Computed values

DFT (PBEsol) gives Ge diffusion along the symmetric tilt grain boundary of hcp Ru with boundary plane (101̄2) and tilt axis [12̄10] (remark: the same calculation in r2SCAN missed its lab check; may depend on the cell's width) an activation energy in the easiest direction minus the bulk value of -1.14 eV and a segregation-corrected activation energy difference, Qgb + E_seg − Q_bulk (easiest direction) of -1.98 eV.

RPBE gives Ru diffusion along the Σ5 (310)[001] symmetric tilt grain boundary in fcc Ir (remark: the same calculation in r2SCAN missed its lab check; not relaxed in its magnetic state) an activation energy in the easiest direction minus the bulk value of -2.12 eV and a segregation-corrected activation energy difference, Qgb + E_seg − Q_bulk (easiest direction) of -2.18 eV.